First-principles data

With rev-vdW-DF2//r2SCAN+rVV10, we obtain for the reaction N-H* + SiH2(NEt2)2 → N-SiH2(NEt2)* + HNEt2 (first ligand exchange) on NH2-covered α-cristobalite SiO2(101) (coverage 4.9 nm⁻²) (1.63 nm² cell) (remark: not checked against measurements; the surface is metastable, as it has a lower form) a ΔE_ads of the pre-reaction complex (negative when bound) of -0.84 eV, a reaction energy from separated reactants to separated products of -0.36 eV, an energy of reaction ΔEr at the most favourable site studied (reactants and products both separated) of -0.48 eV, a ΔE_rxn from separated reactants to products still adsorbed on the surface of -0.70 eV and a desorption energy of the gas-phase product of 0.35 eV.

With r2SCAN+rVV10, we obtain for the ligand transfer F* + SiCl(CH3)3 → Cl* + SiF(CH3)3, which hands Cl to a top Sc atom (originally bonded to 5 F) on fivefold site on the (100) surface of ScF3 (1.62 nm² cell) (remark: not checked against measurements) a ΔE_ads before reaction (negative if bound) of -1.09 eV, a reaction energy from the separated reactants to the separated products of -0.35 eV, a reaction energy to the adsorbed products, referenced to the separated reactants, excluding desorption of -1.24 eV and a product desorption energy of 0.88 eV.

With r2SCAN+rVV10, we obtain for the etch step (*Si)(*SiH)2Si• + CCl4(g) → (*Si)(*SiH)2SiCl + CCl3(g) (the dangling bond taking Cl from CCl4) on H-Si(110) surface with each top Si atom singly terminated (1.25 nm² cell) (remark: not checked against measurements) a ΔE_ads prior to reaction (< 0 when bound) of -0.35 eV, a reaction energy from separated reactants to separated products of -1.42 eV, an E(adsorbed products) − E(separated reactants) of -1.71 eV and a desorption energy of the gas-phase product of 0.29 eV.

With rev-vdW-DF2//r2SCAN+rVV10, we obtain for the etch step (*N)SiF3 + SF4(g) → *N(SF3) + SiF4(g) (SF4 breaking the last Si-N back bond; once the site has reacted with 2 HF; the site also has a dative bond) on β-Si3N4(0001) with 6.0 NH2 and 6.0 NH per nm² (1.50 nm² cell) (remark: not checked against measurements; the reference surface relaxed to a lower form) a ΔE_ads prior to reaction (< 0 when bound) of -0.59 eV and an energy of reaction for the most favourable site examined, with reactants and products at infinite separation of -0.80 eV.